Crystal; Symmetry; Theory; Remark; Energy relative to the composition-weighted average of YCu4Zn2 and YAg4Zn2 in their I4/mmm forms [meV atom⁻¹]
Zn2Ag3CuY; Fmm2; AM05; doubtful: it includes the strain energy of another functional's geometry; 13.86